crystal & symmetry & method & paramagnetic DMFT band gap [eV] & DMFT mass enhancement & Sommerfeld parameter γ per f.u. in dynamical mean-field theory (DMFT) [mJ/(mol K²)] & largest unscreened (instantaneous) local moment along one axis within DMFT [μ_B] & maximum persistent local moment μ_loc (one Cartesian component, paramagnetic DMFT) [μ_B] \\
\hline
Y2Co5B4 & Fmmm & r2SCAN+DMFT at 600 K with a fixed double counting, paramagnetic & 0.0 & 1.22 & 16.2 & 1.39 & 0.16 \\
cementite-type Pd₃Si & - & PBEsol+DMFT at 600 K with a fixed double counting, paramagnetic & 0.0 & 1.03 & 1.5 & 0.69 & 0.01 \\